First-principles data

Crystal  Space group  Theory  Result
AcCdSi  Imma  r2SCAN meta-GGA  reflectance dip wavelength 460 nm; R at the reflectance dip 44 %
Zn2MgO3  Imm2, no. 44  r²SCAN shifted to the HSE06 gap  refractive index along the a axis at 589 nm 1.89; refractive index nb at 589 nm 1.88; RI at 589 nm (along c) 1.87
SnIn2Sr8  C2/m, no. 12  r2SCAN meta-GGA  dNN(Sr–In) 3.38 Å; dNN(Sr–Sn) 3.46 Å
RhNb14Ta  P4/mmm, no. 123  r2SCAN meta-GGA  imaginary dielectric function ε2 (interband only) at 0.5 eV 75; imaginary dielectric function ε2 (interband only) at 0.75 eV 42; imaginary dielectric function ε2 (interband only) at 1 eV 27; imaginary dielectric function ε2 (interband only) at 1.25 eV 29; imaginary dielectric function ε2 (interband only) at 1.5 eV 31; imaginary dielectric function ε2 (interband only) at 2 eV 26
CoNbZr  Fddd, no. 70  r2SCAN meta-GGA  average Bader volume of Zr 15.6 Å3; average Bader volume of Nb 18.1 Å3; average Bader volume of Co 16.1 Å3
InAu3Ag4  Immm, no. 71  r2SCAN meta-GGA  indium 5p occupation number per atom 2.4; occupied In 5p band centre relative to EF -4.10 eV
NpBi2CaO8  Cmmm, no. 65  r2SCAN meta-GGA  Np magnetic moment 1.04 μB
Ga2Ni3Ti  P-3m1, no. 164  r2SCAN meta-GGA  V/N 12.3 Å^3/atom
GaH2Cl3  Cmcm  r²SCAN+rVV10  V/N 20.3 Å^3/atom
RhBa2O4  I41/acd, no. 142  r2SCAN meta-GGA  degree of transport spin polarisation -99 %
ZnMnSnF6  P-31c  r²SCAN+U  conduction-band effective mass 0.61 m_e
RhIrGaAl  F-43m  r2SCAN meta-GGA  V/N 13.5 Å^3/atom
EuK2O3  C2/c, no. 15  r2SCAN meta-GGA  dNN(Eu–O) 2.25 Å; dNN(K–O) 2.60 Å
Ru2NiHf3  P4/mmm, no. 123  r2SCAN meta-GGA  magnetic moment per atom 0.00 μ_B/atom
Be2BiRbF8  R32, no. 155  r²SCAN shifted to the HSE06 gap + SOC  lowest photon energy with direct absorption coefficient α_dir ≥ 1 μm⁻¹ 6.00 eV; theoretical absorption edge offset above Eg 0.00 eV; lowest photon energy with direct absorption coefficient α_dir ≥ 10 μm⁻¹ 6.00 eV; absorption coefficient at 589 nm from direct transitions 0.00 per μm; limiting efficiency of a 0.5-micrometre-thick solar cell based on the direct absorption spectrum 0.0 %
C8H18Cu3N12O6S2  P-1  r²SCAN+rVV10  V/N 10.8 Å^3/atom
Ba2TaS4  I4/mmm  r²SCAN+rVV10  bulk modulus 71 GPa
Zn4RbSb3O12  R3, no. 146  HSE06 hybrid DFT  theoretical Eg (direct) 3.85 eV; theoretical band gap with SOC 3.65 eV; theoretical min. direct gap (incl. SOC) 3.85 eV
Ga4ZnCdS8  P-4, no. 81  r2SCAN meta-GGA  mh* (ab plane) 1.3 m_e; hole effective mass along c 1.2 m_e
PtNaCl5  C2/c, no. 15  r²SCAN+rVV10  V/N 23.3 Å^3/atom
PtSrF6  R-3, no. 148  r2SCAN meta-GGA  elastic modulus c15 9.5 GPa
WO3  Im-3  r2SCAN meta-GGA  electron effective mass for density of states calculations 1.9 m_e; CB effective density of states at room temperature 6.5e+19 per cm³; energy separation to the next conduction band 0.00 eV; hole mass 4.1 m_e; effective hole mass for density of states calculations 16 m_e; Nv at room temperature 1.6e+21 per cm³
K2CeP2O8  P21/c, no. 14  r2SCAN meta-GGA  electron effective mass for density of states calculations 44 m_e; CB effective density of states at room temperature 7.3e+21 per cm³; energy separation to the next conduction band 0.00 eV; hole mass 17 m_e; effective hole mass for density of states calculations 17 m_e; Nv at room temperature 1.7e+21 per cm³
VLiRb2S4  Fddd, no. 70  HSE06 hybrid DFT  theoretical Eg (direct) 2.58 eV; theoretical band gap with SOC 2.58 eV
Ga2MgS4  P-42m, no. 111  r2SCAN meta-GGA  Mg-site Vzz -0.96 ×10²¹ V/m²; electric field gradient asymmetry η at the magnesium nucleus 0.00; Mg NQCC (absolute value) 4.60 MHz; highest nuclear quadrupole resonance frequency of magnesium 1.38 MHz; Ga-site Vzz 0.45 ×10²¹ V/m²; electric field gradient asymmetry η at the gallium nucleus 0.97
K4(H6TeO6)(P4O12)·2H2O  C2/c, no. 15  HSE06 hybrid DFT  theoretical electronic band gap 5.94 eV
YNa2F6  P-62m, no. 189  r2SCAN meta-GGA  V/N 12.1 Å^3/atom
Al2Au4Mg  P63/mmc, no. 194  r2SCAN meta-GGA  gold 5d occupation number per atom 9.7; occupied Au 5d band centre relative to EF -5.51 eV; aluminum 3p occupation number per atom 2.6; occupied Al 3p band centre relative to EF -4.57 eV
Ru3Ca8N8  C2/m, no. 12  r2SCAN meta-GGA  mean Bader effective charge QB of Ca 1.45 e; mean Bader effective charge QB of Ru 0.28 e; mean Bader effective charge QB of N -1.55 e
Tl3Ge2Br2Cl5  I4/mmm  r²SCAN+rVV10  theoretical Eg (direct) 1.31 eV; theoretical band gap with SOC 1.24 eV
EuSb2O4Cl  P4/mmm  r2SCAN meta-GGA  O NQCC (absolute value) 4.81 MHz; highest nuclear quadrupole resonance frequency of oxygen 1.30 MHz; Cl-site Vzz 1.46 ×10²¹ V/m²; electric field gradient asymmetry η at the chlorine nucleus 0.00; Cl NQCC (absolute value) 2.88 MHz; highest nuclear quadrupole resonance frequency of chlorine 1.44 MHz
PuFr2I6  Fm-3m, no. 225  r²SCAN+rVV10  formation energy relative to the convex hull 0.0 meV/atom; volumetric mass density 5.82 g/cm³; formation energy with SOC -1.472 eV per atom